At the HSE06+D3(BJ) level, monoclinic InBiSe (P21/m) shows a theoretical direct band gap of 1.351 eV, a mh* (harmonic average over directions) of 0.364 m₀, a VRH shear modulus G of 12.05 GPa, a Young's modulus (Voigt–Reuss–Hill average) of 30.77 GPa and a ν_VRH of 0.277.

According to GW (G0W0 from HSE06), β-MoSi2 (P6222) has a theoretical direct band gap of 0.890 eV.